Simulation summary

At the r2SCAN's bands fitted to HSE06's (with spin-orbit coupling) level, ZnGa2GeN4 (I-42m) shows a HSE06+SOC band gap of the bands used of 3.00 eV.
At the r2SCAN's bands fitted to HSE06's (with spin-orbit coupling) level, LiGaO2 (Pna21) shows a HSE06+SOC band gap of the bands used of 5.09 eV.
At the r2SCAN's bands fitted to HSE06's (with spin-orbit coupling) level, ZrGeTe4 (Cmc21) shows a HSE06+SOC band gap of the bands used of 0.44 eV.
At the r2SCAN's bands fitted to HSE06's (with spin-orbit coupling) level, CuInMg₂Se₄ (#121) (temperature: 600, bands: hse06, carriers: electrons, doping: 19) shows a HSE06+SOC band gap of the bands used of 1.84 eV.
At the r2SCAN's bands fitted to HSE06's (with spin-orbit coupling) level, AgAlTe₂ (#122) shows a HSE06+SOC band gap of the bands used of 1.94 eV.
According to r2SCAN's bands fitted to HSE06's (with spin-orbit coupling), SrP2 (P21/c) has a HSE06+SOC band gap of the bands used of 1.44 eV.
At the r2SCAN's bands fitted to HSE06's (with spin-orbit coupling) level, BaCu₂GeS₄ (#152) shows a HSE06+SOC band gap of the bands used of 2.46 eV.
At the r2SCAN's bands fitted to HSE06's (with spin-orbit coupling) level, Zn4Se3S (I-42m) (temperature: 300, bands: hse06, carriers: electrons, doping: 19) shows a HSE06+SOC band gap of the bands used of 2.56 eV.